First-principles data

The point defect N_O in InGaZnO4 (P2/m) (cation-ordered structure, O site coordinated by 2 Ga + 2 Zn (mean distance 2.03 Å), total magnetic moment 1 μB for q = 0 and 0 μB for q = -1) was studied in HISS (remark: such values missed their lab check), where its vertical absorption energy for exciting an electron from the defect at charge -1 to the conduction band equals 2.51 eV and its vertical PL energy, valence band hole captured by the defect at q = -1 equals 1.53 eV.

The point defect Ru_i in α-Al2O3 (net magnetization 2 μB (q = 0), 1 μB (q = -1)) was studied in DD-r²SCAN (remark: the spin is unsure; a lower electronic state was found; one charge is never the lowest (negative U); such values missed their lab check), where its vertical absorption energy for exciting an electron from the defect at charge -1 to the conduction band equals 4.74 eV and its vertical PL energy, valence band hole captured by the defect at q = -1 equals 5.41 eV.